MoC [P-6m2], Ti migration by the interstitial mechanism; RPBE on r2SCAN geometries (remark: not checked against measurements); migration barrier within the (001) plane: 2.00 eV; migration barrier in all three dimensions: 2.63 eV; transition-state solution energy of Ti, highest saddle, vs. elemental bulk Ti: 9.06 eV; true interstitial energy above the ground-state configuration on a host lattice site: 0.01 eV; interstitial migration energy E_m along a path that never takes a substitutional site: 1.99 eV
ZrN (zirconium mononitride) [Fm3̄m], vacancy-mediated migration of La, Zr-site substitutional–vacancy pair, vacancy also on the Zr site; RPBE on r2SCAN geometries (remark: not checked against measurements; activation energies built on it missed their lab check); migration barrier in all three dimensions: 3.90 eV; maximum saddle-point energy of the dopant-moving jumps, with the lowest dopant–vacancy pair as zero: 3.05 eV
wurtzite beryllia [P6₃mc], Ni hopping between interstitial positions, path: the lowest for long-range travel within one plane, charge 0; DFT (PBEsol) (remark: not checked against measurements); migration energy: 0.42 eV
ZrSi₂ (zirconium disilicide) [Cmcm], vacancy-mediated migration of Ru, substitutional on the Zr site, bound to V_Zr, lattice parameters c < a < b; r2SCAN meta-GGA (remark: not checked against measurements; activation energies built on it missed their lab check); activation energy for migration in the [100] direction: 3.66 eV; in-plane (010) migration barrier, upper bound: 3.89 eV; upper-bound activation energy for migration in three dimensions: 5.23 eV; maximum saddle-point energy of the dopant-moving jumps, with the lowest dopant–vacancy pair as zero: 3.66 eV
zircon-type ZrSiO₄, H hopping between interstitial positions, path: the lowest for long-range travel, charge -1; DFT (PBEsol) (remark: not checked against measurements); migration energy: 0.39 eV; ΔV_m (> 0 if the migration barrier rises under compression): -1.1 Å3; rate of change of the diffusion barrier with equibiaxial tensile strain in the (001) plane: -2 meV/%; strain derivative of the migration barrier for uniaxial stress along [100] (tensile strain positive): -1 meV/%
diffusion of the interstitial C in bulk tetragonal MoSi2; RPBE (remark: the same calculation in r2SCAN missed its lab check); E_m: 0.36 eV
TiSi [Pnma], Mg migration by the vacancy mechanism, on Si's site, paired with a vacancy of Si, axes b < c < a; PBEsol on r2SCAN geometries (remark: not checked against measurements; an upper bound; activation energies built on it missed their lab check); activation energy for migration in the [010] direction: 2.89 eV; upper-bound activation energy for migration in three dimensions: 3.05 eV; maximum saddle-point energy of the dopant-moving jumps, with the lowest dopant–vacancy pair as zero: 2.23 eV
c-boron arsenide, P hopping between interstitial positions, path: the lowest for long-range travel, charge +1; DFT (PBEsol) (remark: not checked against measurements); migration energy: 1.09 eV
TaN (tantalum mononitride) [P6̄2m], vacancy-mediated migration of Os, Ta-site substitutional–vacancy pair, vacancy also on the Ta site; PBEsol on r2SCAN geometries (remark: not checked against measurements; activation energies built on it missed their lab check); activation energy for migration in the [001] direction: 3.75 eV; upper-bound activation energy for migration in three dimensions: 5.14 eV; maximum saddle-point energy of the dopant-moving jumps, with the lowest dopant–vacancy pair as zero: 1.96 eV
IrO₂ (iridium dioxide) [P4₂/mnm], vacancy-mediated migration of Co, Ir-site substitutional–vacancy pair, vacancy also on the Ir site; optB86b-vdW on r2SCAN geometries (remark: not checked against measurements; a lower path may be missing; activation energies built on it missed their lab check); activation energy for migration in the [11̄0] direction: 4.06 eV; upper-bound activation energy for migration in three dimensions: 4.06 eV; maximum saddle-point energy of the dopant-moving jumps, with the lowest dopant–vacancy pair as zero: 2.10 eV
diffusion of the pair of substitutional Mo and a vacancy on Si sites along the (011) twin boundary in MnP-type NiSi; DFT (PBEsol) (remark: not checked against measurements; a path might leave an antisite behind); migration barrier E_m, [100] direction: 1.82 eV; migration barrier E_m, [011̄] direction: 1.71 eV; lowest-direction migration energy relative to bulk: 0.34 eV; migration barrier in the easiest direction minus the bulk's, plus the segregation energy: -0.32 eV
Al1 N1 Ti2 [P6₃/mmc], Mn hopping between interstitial positions; PBEsol on r2SCAN geometries (remark: not checked against measurements); migration barrier within the (001) plane: 0.26 eV; transition-state solution energy of Mn, highest saddle, vs. elemental bulk Mn: 2.81 eV